First-principles data

compound & case & functional & remark & Gibbs energy of the product complex relative to the separated reactants (25 °C) [kJ/mol] \\
\hline
Si–Ge bond cleavage in Si(OH)$_{3}$-Ge(GeH$_{3}$)$_{3}$ (a cluster model of SiGe) by F⁻ in aqueous solution & microsolvated by 3 extra waters, 1 mol/L etchant, associative route & ωB97M-V/SMD//B3LYP-D4 & this method missed its lab check & -60.3 \\
breaking of the Sn-O bond by aqueous F⁻ in tin silicate modeled as the cluster Sn(OH)$_{3}$-OSi(OH)$_{3}$ & with 3 extra explicit water molecules and 1 M etchant, route where the new group first attaches to the metal & ωB97M-V/C-PCM//B3LYP-D4 & this method missed its lab check; includes the metal's uptake of water; the metal may hold too few waters; forms with a further bridge, which can be much lower, were left out & -77.2 \\